Computed values

RuOsSrO6 (P312) by HSE (remark: doubtful: the cells may be in different spin or electronic states, so their differences needn't come from the stated change; without LO-TO splitting) -> ω_max(Γ) 716 cm-1